1. CaCu5-type YCu5 [P6/mmm]: revTPSS (remark: doubtful: the average over energy may be far from the value at the Fermi level itself, and can even change the other way) electronic DOS in a window of about ±0.2 eV centered on the Fermi energy 0.564 states/eV per atom
2. HfO2 [P42/nmc]: DFT-PBE (remark: doubtful: it includes the strain energy of another functional's geometry) heat of formation -3.39 eV atom⁻¹ [experimental value: HfO2 (phase not stated): formation enthalpy -271.5 kcal/mol (298 K)]
3. Zn2STe [R3m]: Stillinger-Weber (force field) (remark: without LO-TO splitting) maximum zone-center phonon frequency (no LO-TO splitting) 419 cm^-1
4. MgGa2As2 [Cmmm]: DFT-PBEsol (remark: doubtful: it includes the strain energy of another functional's geometry) heat of formation 0.11 eV atom⁻¹
5. HfAg [P4/nmm]: DFT (LDA) average volume per atom 18.2 Å^3/atom
6. RuCo3NiSi10 [Cm], uniaxial strain ε = -2% along [010]: DFT (r2SCAN) average volume per atom 13.0 Å^3/atom
7. PbMnPAs [P3m1]: DFT-PBEsol heat of formation 0.16 eV atom⁻¹
8. ReBiO4 [Cmcm], under uniaxial strain of -3% in the [001] direction, other dimensions fixed: DFT (LDA) electronic DOS in a window of about ±0.4 eV centered on the Fermi energy 0.225 states/eV per atom, strain energy 9.491 meV/atom, uniaxial stress (tension positive) -7.347 GPa